Ni3Cu2Ge2 (R-3m)
functional: r2SCAN
nickel 3d occupation number per atom: 8.9
occupied Ni 3d band center relative to the Fermi level: -2.13 eV
copper 3d occupation number per atom: 9.7
occupied Cu 3d band center relative to the Fermi level: -2.99 eV
germanium 4s occupation number per atom: 1.5
occupied Ge 4s band center relative to the Fermi level: -9.68 eV

monoclinic Y3RuI3 (P21/m, No. 11)
functional: r²SCAN+rVV10
elastic modulus c44: 21.4 GPa
elastic modulus c55: 15.7 GPa
elastic modulus c66: 19.0 GPa
elastic modulus c15: -5.8 GPa
elastic modulus c25: -1.9 GPa
elastic modulus c35: -3.9 GPa

orthorhombic Sr3Zn6Sn5 (Pmmn, No. 59)
functional: r2SCAN
DOS(EF): 0.35 per eV per atom

SrCa2Si6 (C2/m)
functional: r2SCAN
strontium 4d density of states at the Fermi energy per eV per strontium atom: 0.17
calcium 3d density of states at the Fermi energy per eV per calcium atom: 0.16
silicon 3p density of states at the Fermi energy per eV per silicon atom: 0.10